We ran optB88-vdW//r2SCAN+rVV10 on the reaction [C2H3O2]* + Mo(cht)(CO)3 → [C2H3O2]Mo(cht)(CO)2* + CO (Mo(cht)(CO)3 = tricarbonyl(cycloheptatriene)molybdenum) at a full inhibitor layer of acetic acid (bound by AcOH → C2H3O2* + ½ H2; 5.6 per nm²) on bare TiN(100) (1.78 nm² cell) (remark: not checked against measurements; from a constrained structure, not a true saddle) and found that its transition-state energy (relative to the separated reactants) is 3.81 eV and its activation barrier (from the adsorbed state) is 4.56 eV.